DFT results

tetragonal BaCu₂Sb₂ [I4/mmm, no. 139] was studied in RPBE, where its adsorption energy of H by RPBE equals 0.00 eV, its adsorption energy of OH by RPBE equals -0.30 eV and its adsorption energy of H less that of OH by RPBE equals 0.30 eV. Within RPBE, the (110) surface of Fe3Co4Ge [Im-3m] is found to have an adsorption energy of H by RPBE of -0.55 eV, an adsorption energy of N by RPBE of -0.62 eV and an adsorption energy of H less that of N by RPBE of 0.08 eV. Within RPBE, the (1 1 0) surface of B2 ScPt is found to have an adsorption energy of H by RPBE of -0.31 eV, an adsorption energy of S by RPBE of -2.13 eV and an adsorption energy of H less that of S by RPBE of 1.82 eV. The (1 0 3) surface of orthorhombic HfTi₂N₃ [Immm, no. 71] was studied in RPBE, where its adsorption energy of H by RPBE equals -0.17 eV. Within RPBE, the (11-21) surface of hexagonal DyCuIn [P-62m, no. 189] is found to have an adsorption energy of H by RPBE of -0.72 eV. Within RPBE, the (1 3 1) surface of orthorhombic LaCoGe₂ [Cmcm, no. 63] is found to have an adsorption energy of H by RPBE of -0.23 eV, an adsorption energy of OH by RPBE of -0.91 eV and an adsorption energy of H less that of OH by RPBE of 0.67 eV. The (201) surface of Ac4GeTe3 [Cmmm] was studied in RPBE, where its adsorption energy of H by RPBE equals 0.09 eV, its adsorption energy of S by RPBE equals -1.77 eV and its adsorption energy of H less that of S by RPBE equals 1.85 eV. Within RPBE, the (0001) surface of hexagonal Sc₁₀In₃Te₃ [P-62m, no. 189] is found to have an adsorption energy of H by RPBE of -1.11 eV, an adsorption energy of OH by RPBE of -2.22 eV and an adsorption energy of H less that of OH by RPBE of 1.12 eV. Within RPBE, monoclinic ScHf₅N₆ [C2/m, no. 12] is found to have an adsorption energy of H by RPBE of -0.43 eV. The (1 1 0) surface of cubic LiCu₂Si [Fm-3m, no. 225] was studied in RPBE, where its adsorption energy of H by RPBE equals -0.39 eV. Within RPBE, tetragonal CaPdHg₅ [P4/mmm, no. 123] (remark: relaxed again to a volume 11% larger than its try's) is found to have an adsorption energy of H by RPBE of 0.28 eV. Within RPBE, the (100) surface of NdRh2Sn4 [Pnma] is found to have an adsorption energy of H by RPBE of 0.00 eV, an adsorption energy of CO by RPBE of -0.971 eV and an adsorption energy of H less that of CO by RPBE of 0.97 eV. The (0 1 0) surface of orthorhombic AuGeTe [Pmn2₁, no. 31] was studied in RPBE, where its adsorption energy of H by RPBE equals 0.77 eV. Within RPBE, the (11-20) surface of hexagonal ZrNiIr [P6₃/mmc, no. 194] is found to have an adsorption energy of H by RPBE of -0.667 eV. The (1 1 2) surface of orthorhombic Y₂Ge₅ [Pmmn, no. 59] was studied in RPBE, where its adsorption energy of H by RPBE equals -0.01 eV. The (10-14) surface of rhombohedral Zr₂CN [R-3m, no. 166] was studied in RPBE, where its adsorption energy of H by RPBE equals 0.14 eV, its adsorption energy of OH by RPBE equals -0.673 eV and its adsorption energy of H less that of OH by RPBE equals 0.81 eV.